r²SCAN run on Pt5Ga3 (Pbam) finished: volume-normalized absorption cross section of a small nanosphere in water (400–700 nm) = 15 μm²/μm³, volume-normalized absorption cross section of a small nanosphere in water (700–1350 nm) = 3.2 μm²/μm³
r²SCAN+rVV10 run on Y4BeI5 (C2/m) finished: volume-normalized absorption cross section of a small nanosphere in water (400–700 nm) = 12 μm²/μm³, volume-normalized absorption cross section of a small nanosphere in water (700–1350 nm) = 9.7 μm²/μm³